r2SCAN meta-GGA run on NbO(AsO4) in #85, at a temperature of 300 K finished: median free path ℓ of the phonons that carry heat = 35 nm, median vg of heat-carrying phonons = 3.1 km s⁻¹, median τ of heat-carrying phonons = 12 ps
r2SCAN meta-GGA run on SrBiF7 in #11, at a temperature of 300 K finished: median free path ℓ of the phonons that carry heat = 1.8 nm, median vg of heat-carrying phonons = 1.5 km s⁻¹, median τ of heat-carrying phonons = 1.3 ps
r2SCAN meta-GGA run on CuIrSiS4 in #74, at a temperature of 300 K finished: median free path ℓ of the phonons that carry heat = 200 nm, median vg of heat-carrying phonons = 3.2 km s⁻¹, median τ of heat-carrying phonons = 55 ps
r2SCAN meta-GGA run on β-hafnium molybdate in #15, at a temperature of 600 K finished: median free path ℓ of the phonons that carry heat = 2.5 nm, median vg of heat-carrying phonons = 2.5 km s⁻¹, median τ of heat-carrying phonons = 1.1 ps
r2SCAN meta-GGA run on La3ScO6 in Cmc21, at 300 K finished: median free path ℓ of the phonons that carry heat = 37 nm, median vg of heat-carrying phonons = 2.6 km s⁻¹, median τ of heat-carrying phonons = 11 ps
r2SCAN+rVV10 run on Ba3Sr2CaTe6 in #12, at a temperature of 600 K finished: median free path ℓ of the phonons that carry heat = 15 nm, median vg of heat-carrying phonons = 1.6 km s⁻¹, median τ of heat-carrying phonons = 8.3 ps
r2SCAN+rVV10 run on Mg2In2SeS4 in P-3m1, at 300 K finished: median free path ℓ of the phonons that carry heat = 42 nm, median vg of heat-carrying phonons = 2.2 km s⁻¹, median τ of heat-carrying phonons = 20 ps
r2SCAN meta-GGA run on half-Heusler TiPdSn in F-43m, at 300 K finished: median free path ℓ of the phonons that carry heat = 95 nm, median vg of heat-carrying phonons = 2.5 km s⁻¹, median τ of heat-carrying phonons = 31 ps
r2SCAN meta-GGA run on C in Fd-3m, at 600 K finished: median free path ℓ of the phonons that carry heat = 120 nm, median vg of heat-carrying phonons = 9.6 km s⁻¹, median τ of heat-carrying phonons = 11 ps
r2SCAN meta-GGA run on CuMo2SbO8 in #15, at a temperature of 300 K finished: median free path ℓ of the phonons that carry heat = 5.4 nm, median vg of heat-carrying phonons = 2.3 km s⁻¹, median τ of heat-carrying phonons = 2.6 ps
r2SCAN meta-GGA run on ferroelectric RbH2PO4 in Fdd2, at 300 K finished: median free path ℓ of the phonons that carry heat = 8.7 nm, median vg of heat-carrying phonons = 2.2 km s⁻¹, median τ of heat-carrying phonons = 3.4 ps
r2SCAN meta-GGA run on sodium zinc orthosilicate in #7, at a temperature of 600 K finished: median free path ℓ of the phonons that carry heat = 24 nm, median vg of heat-carrying phonons = 3.4 km s⁻¹, median τ of heat-carrying phonons = 5.8 ps
r2SCAN meta-GGA run on olivine Mn2GeS4, at a temperature of 600 K finished: median free path ℓ of the phonons that carry heat = 16 nm, median vg of heat-carrying phonons = 2.6 km s⁻¹, median τ of heat-carrying phonons = 5.0 ps
r2SCAN meta-GGA run on MAX-phase V2GaC, at a temperature of 300 K finished: median free path ℓ of the phonons that carry heat = 29 nm, median vg of heat-carrying phonons = 3.1 km s⁻¹, median τ of heat-carrying phonons = 9.8 ps
r2SCAN meta-GGA run on Hf2ZrNi4Bi2Sb2 in #121, at a temperature of 600 K finished: median free path ℓ of the phonons that carry heat = 46 nm, median vg of heat-carrying phonons = 2.3 km s⁻¹, median τ of heat-carrying phonons = 18 ps
r2SCAN meta-GGA run on Cu2MgMnS4 in I-42m, at 300 K finished: median free path ℓ of the phonons that carry heat = 110 nm, median vg of heat-carrying phonons = 2.5 km s⁻¹, median τ of heat-carrying phonons = 39 ps